Computed values

rhombohedral SrAl2TiO6 in R32, at 7.5 GPa by r2SCAN -> change in volume -3.900 %
hexagonal InGaO3, at 6 GPa by PBEsol -> change in volume -2.957 %
GeSb2Se2Te2 in R-3m, at 2 GPa by PBEsol -> change in volume -3.210 %
rhombohedral GeSi5N8 in R-3m, at 3 GPa by PBE -> change in volume -1.044 %